Computed values

Compound	System	Method	Remark	Thermochemical reaction threshold ΔE(0 K) [eV]
gas-phase dissociative attachment (e + HfCl₄(NH₃) → NH₃ + HfCl₄⁻)	-	B2GP-PLYP-D3(BJ)//ωB97X-D3(BJ)	not checked against measurements	-0.07
gas-phase ion-pair formation e⁻ + Hdmap → dmap⁺ (rearranged) + H⁻ + e⁻	parent molecule: 1-dimethylamino-2-propanol, dmap: 1-dimethylamino-2-propoxyl radical	PBE0-D3(BJ)//ωB97X-D3(BJ)	not checked against measurements	8.59
gas-phase EI fragmentation pathway V(O)H₂ + e⁻ → VH₂ + O⁺ + 2e⁻	-	ωB97M-V//ωB97X-D3(BJ)	not checked against measurements; unsure, as CCSD(T) disagrees	19.77
the gas-phase dissociative ionization e⁻ + triaz → (CH3)2CHNNNC(CH3)2⁺ + H + 2 e⁻	parent molecule: the neutral radical of the 1,3-diisopropyltriazenido ligand	ωB97M-V//ωB97X-D3(BJ)	not checked against measurements	9.29
gas-phase dissociative electron attachment e⁻ + InMeBr2 → InBr2⁻ + CH3	-	B2GP-PLYP-D3(BJ)//ωB97X-D3(BJ)	not checked against measurements	-0.80
dissociative electron attachment to gas-phase HfOI₂ yielding I⁻ and HfOI	-	B2GP-PLYP-D3(BJ)//ωB97X-D3(BJ)	not checked against measurements	0.75
gas-phase dissociative electron attachment e⁻ + ZrMeF3 → ZrMeF2⁻ + F	-	CCSD(T)//ωB97X-D3(BJ)	not checked against measurements	5.95
gas-phase dissociative ionization e⁻ + PtMe3(OH) → PtMe3 + OH⁺ + 2 e⁻	-	ωB97M-V//ωB97X-D3(BJ)	not checked against measurements	16.04
gas-phase dissociative ionization e⁻ + RuCpH(CO)2 → RuH(CO)2⁺ + Cp + 2 e⁻	-	B2GP-PLYP-D3(BJ)//ωB97X-D3(BJ)	not checked against measurements	12.41
the gas-phase dissociative electron attachment e⁻ + GaCl3(NCMe) → GaCl2(NCMe) + Cl⁻	NCMe: acetonitrile	B2GP-PLYP-D3(BJ)//ωB97X-D3(BJ)	not checked against measurements	0.94
gas-phase dissociative ionization e⁻ + BH3(NCMe) → BH3⁺ + MeCN + 2 e⁻	NCMe: acetonitrile	CCSD(T)//ωB97X-D3(BJ)	not checked against measurements	12.77
the gas-phase dissociative ionization e⁻ + tBuSH → CH3C(CH2)(CH3)SH⁺ (rearranged) + H + 2 e⁻	parent molecule: tert-butanethiol	ωB97M-V//ωB97X-D3(BJ)	not checked against measurements	10.41
dissociative attachment process e + TaHCl → H + TaCl⁻ in the gas phase	-	ωB97M-V//ωB97X-D3(BJ)	not checked against measurements; includes a large, rough spin-orbit shift; a ground state's spin is unsure	1.64
gas-phase dissociative ionization e⁻ + MoCl3(PMe3) → MoCl3 + PMe3⁺ + 2 e⁻	-	PBE0-D3(BJ)//ωB97X-D3(BJ)	not checked against measurements; a ground state's spin is unsure	9.14
the gas-phase dissociative ionization e⁻ + InEt3 → InEt2 + C2H5⁺ + 2 e⁻	-	PBE0-D3(BJ)//ωB97X-D3(BJ)	not checked against measurements	10.47
the gas-phase dissociative ionization e⁻ + WOBr → WO⁺ + Br + 2 e⁻	-	r2SCAN-D4//ωB97X-D3(BJ)	not checked against measurements	11.94
gas-phase dissociative ionization e⁻ + Si(OMe)(OEt) → Si(OEt) + OCH3⁺ (rearranged) + 2 e⁻	-	r2SCAN-D4//ωB97X-D3(BJ)	not checked against measurements	11.94
the gas-phase dissociative ionization e⁻ + TiCl3(O2CH) → TiCl3 + O2CH⁺ (rearranged) + 2 e⁻	-	B2GP-PLYP-D3(BJ)//ωB97X-D3(BJ)	not checked against measurements	11.66
dissociative ionization of gaseous InH₃(PH₃) by electron impact to give InH₃ + PH₃⁺ + 2 e⁻	-	r2SCAN-D4//ωB97X-D3(BJ)	not checked against measurements	10.12
electron attachment to an isolated TiCl(OH)₂ molecule with dissociation into neutral TiCl(OH) and the OH⁻ anion	-	CCSD(T)//ωB97X-D3(BJ)	not checked against measurements	3.42
gas-phase ion-pair formation e⁻ + 4-FC6H4NH2 → C6H6N⁺ (SMILES Nc1cc[c]cc1) + F⁻ + e⁻	parent molecule: 4-fluoroaniline	CCSD(T)//ωB97X-D3(BJ)	not checked against measurements	9.75
dissociative ionization of gaseous H₂SO₄ by electron impact to give SO₂(OH) + OH⁺ + 2 e⁻	parent molecule: sulfuric acid	r2SCAN-D4//ωB97X-D3(BJ)	not checked against measurements	16.60
the gas-phase ion-pair formation e⁻ + HOI → IO⁺ + H⁻ + e⁻	-	CCSD(T)//ωB97X-D3(BJ)	not checked against measurements	13.09
gas-phase ion-pair formation e⁻ + HfMeCl3 → HfCl3⁺ + CH3⁻ + e⁻	-	ωB97M-V//ωB97X-D3(BJ)	not checked against measurements	11.14
gas-phase dissociative ionization e⁻ + Ta(NtBu)(NMe2)3 → Ta(NtBu)(NMe2)2⁺ + NMe2 + 2 e⁻	-	r2SCAN-D4//ωB97X-D3(BJ)	not checked against measurements	9.58
the gas-phase ion-pair formation e⁻ + NbCl5(NH3) → NbCl4(NH3)⁺ + Cl⁻ + e⁻	-	ωB97M-V//ωB97X-D3(BJ)	not checked against measurements	6.73
gas-phase ion-pair formation e⁻ + GeMe2(OMe) → GeMe(OMe)⁺ + CH3⁻ + e⁻	-	B2GP-PLYP-D3(BJ)//ωB97X-D3(BJ)	not checked against measurements	9.72
dissociative electron attachment to gas-phase CHF₂CHF yielding H⁻ and C₂HF₃	parent molecule: 1,2,2-trifluoroethyl radical	r2SCAN-D4//ωB97X-D3(BJ)	not checked against measurements	1.29
gas-phase ion-pair formation e⁻ + Ge(OH)(OtBu) → Ge(OH)⁺ + OtBu⁻ + e⁻	-	PBE0-D3(BJ)//ωB97X-D3(BJ)	not checked against measurements	9.13
gas-phase ion-pair formation e⁻ + OiPr → MeCHO⁺ + CH3⁻ + e⁻	parent molecule: isopropoxyl radical	ωB97M-V//ωB97X-D3(BJ)	not checked against measurements	10.31
the gas-phase dissociative electron attachment e⁻ + EtCpH → C5H5⁻ (SMILES [C]1=CC=CC1) + C2H5	parent molecule: 1-ethylcyclopentadiene	r2SCAN-D4//ωB97X-D3(BJ)	not checked against measurements	3.11
dissociative attachment process e + CoCl₂(PH₃) → Cl + CoCl(PH₃)⁻ in the gas phase	-	ωB97M-V//ωB97X-D3(BJ)	not checked against measurements	2.77